Simulation summary

1. Mo(110)–monoclinic HfO2(010)–Mo(110) junction with O added at an areal density of 5.6 nm⁻², H on O's site (1.8 Å into the monoclinic HfO2(010) from the electrode's outer plane; nearest its centre are H at 0.0 Å, Mo at 1.8 Å and Hf at 2.1 Å) in a stack: PBEsol on r²SCAN geometries (remark: atoms' shifts narrowly missed their lab check; one small model of the interface) Mo 3d ΔBE due to the defect (initial state, single atom, r = 1.8 Å from the defect centre) -0.26 eV, Hf 4f ΔBE due to the defect (initial state, single atom, r = 2.1 Å from the defect centre) 0.09 eV, Hf 4f ΔBE due to the defect (initial state, single atom, r = 2.2 Å from the defect centre) 0.34 eV, O 1s ΔBE due to the defect (initial state, single atom, r = 2.4 Å from the defect centre) 0.29 eV, O 1s ΔBE due to the defect (initial state, single atom, r = 2.6 Å from the defect centre) 0.07 eV, O 1s ΔBE due to the defect (initial state, single atom, r = 2.8 Å from the defect centre) 0.16 eV